{"compound": "YNi2(110)/ZnSe(110)", "method": "r2SCAN+rVV10", "smallest cross-interface atomic separation [angstrom]": 2.33, "interfacial dipole energy [eV]": -0.85}
{"compound": "Y5Ge3(0001)/SiO2(101) (I-42d)", "method": "r2SCAN+rVV10", "smallest cross-interface atomic separation [angstrom]": 2.30}
{"compound": "NdZn(110)/AgScSe2(10-12)", "method": "r2SCAN+rVV10", "smallest cross-interface atomic separation [angstrom]": 2.60, "interfacial dipole energy [eV]": -0.80}
{"compound": "P4/mmm PdHg(110) on P4mm PbTiO3(100)", "method": "r2SCAN+rVV10", "smallest cross-interface atomic separation [angstrom]": 2.28, "interfacial dipole energy [eV]": 0.94}
{"compound": "Zr(0001)/Li3NbO4(110)", "method": "r2SCAN+rVV10", "smallest cross-interface atomic separation [angstrom]": 2.16, "interfacial dipole energy [eV]": 2.03}
{"compound": "Er(0001)/InTaO4(010)", "method": "r2SCAN+rVV10", "smallest cross-interface atomic separation [angstrom]": 2.10, "interfacial dipole energy [eV]": -0.33}
{"compound": "LaPb3(110)/AlSb(110)", "method": "r2SCAN+rVV10", "smallest cross-interface atomic separation [angstrom]": 2.80, "interfacial dipole energy [eV]": -1.27}
{"compound": "TaTe2(20-1)/Cu2ZnSiS4(010)", "method": "r2SCAN+rVV10", "smallest cross-interface atomic separation [angstrom]": 2.65, "interfacial dipole energy [eV]": -0.19}